Computed values

At the r2SCAN+rVV10 level, a wurtzite-phase Al0.67Sc0.33N(0001) layer between two molybdenum (110) contacts held at the same potential (8 cation planes thick, ordered alloy with zigzag chains of the rarer cation, bcc Mo strained to fit the film, abrupt single-domain model, with 1/3 N removed for each outermost cation at its top interface, polarized away from the top interface, at the interface that the polarization points toward) (remark: not checked against measurements) shows an areal density of contacts from the film's Sc to the electrode's Mo of 15.7 per nm², a shortest length of contacts from the film's Sc to the electrode's Mo of 2.78 Å and a mean length of contacts from the film's Sc to the electrode's Mo of 3.43 Å.